With DFT (PBEsol), we obtain for the (0001) surface of rhombohedral LaOF (R-3m) (20.1 Å film) an EA of 1.6 eV. Calculations on the (010) surface of orthorhombic BaH2 (film thickness 6.2 Å) with DFT (PBE) yield an EA of 1.0 eV. Calculations on a sheet of ScSbSe2Te (R3m) (1 layer) with DFT (LDA) (remark: doubtful) yield an EA of 5.2 eV. With DFT (PBEsol), we obtain for the (110) surface of B1 BaTe (film thickness 9.8 Å) an EA of 2.6 eV. In experiments on BaTe (cubic, Fm-3m), the electron affinity is 1.43 eV (298 K).